compound	symmetry	system	functional	remark	result
otherwise hydrogen-saturated 2×1 silicon (001) surface	-	band of the scissor of SbH2 bonded to Ge (one mode per cell) at the reacting site after the step SbH3(g) → SbH2* + H* (at the two atoms of one dimer (bare Ge and bare Ge)), slab model with a cell area of 2.4 nm²	r2SCAN+rVV10	not checked against measurements; this method's intensities are noisy on Si and Ge, and weak ones by twofold or more; the product may have lower forms	infrared intensity (per cell, field normal to the surface) 0.2 km/mol
single adatom of Co on Cu(111) with one quarter of its top-layer sites taken by Al	-	-	transition-state theory on RPBE with r2SCAN+rVV10's prefactor	not checked against measurements; the added element's arrangement is assumed; only a scale, as the barrier is under 3 kT	rate per path of hopping in the easiest direction (25 °C) 1.4e+11 s⁻¹; rate per path of hopping in the easiest direction (100 °C) 2.5e+11 s⁻¹; rate per path of hopping in the easiest direction (250 °C) 4.8e+11 s⁻¹; rate per path of hopping in the easiest direction (400 °C) 6.9e+11 s⁻¹
monoclinic ZrO2(-111) hydroxylated to 4.5 bridged OH groups/nm²	-	C atom (in C6H6N; bonded to N and 2 C) of the adsorbed product of the step OH* + aniline → NHPh* + H2O, surface concentration Γ = 0.75 nm⁻²	r2SCAN on r2SCAN+rVV10 geometries	the product may have lower forms	Bader charge of C (ground state) 0.46 e; Bader charge of C (with the core hole, counting its charge) -0.80 e; adsorbate's gain of Bader electrons with the core hole (which overstates the charge transfer) 0.19
AlOs	Pm-3m, no. 221	aluminum self-interstitial, (Al-Al)_Al dumbbell interstitial, ~⟨110⟩ orientation	PBEsol + dilute-defect thermodynamics with r2SCAN vibrations	not checked against measurements; uses lower magnetic states in which it wasn't relaxed	log10 of the equilibrium concentration per lattice site at 400 °C (stoichiometric crystal) -40.5; log10 of the equilibrium concentration per lattice site at 400 °C (0.2 at.% excess Al) -38.2; log10 of the equilibrium concentration per lattice site at 400 °C (0.2 at.% excess Os) -42.7
gas-phase dissociation Ta(NtBu)F⁻ → TaF⁻ + NtBu	-	-	ωB97M-V//ωB97X-D3(BJ)	not checked against measurements	dissociation energy at 0 K 6.55 eV
Au	Fm-3m, no. 225	H_i migration, at the top of the highest barrier on the 3D diffusion pathway, 4 Au neighboring H	r2SCAN meta-GGA	rough, from a coarse k-mesh	relaxation volume 3.1 Å³
atomic Cl on the Al-terminated Al3Ta(110) surface	-	1.4 Cl atoms/nm², most stable site	rev-vdW-DF2	-	height of Cl above the clean surface's top atoms 2.03 Å; distance from Cl to the nearest Al 2.40 Å; Bader charge of Cl -0.86 e
silicon-doped HfO2 in the polar Pca2_1 phase, Si on 6.25% of cation sites	-	(111) film, -2% epitaxial strain, one Hf30Si2O64 SQS supercell	r2SCAN+rVV10	-	mean Born effective charge of Si 4.35 e; mean Born effective charge of Hf 5.18 e; mean Born effective charge of O -2.56 e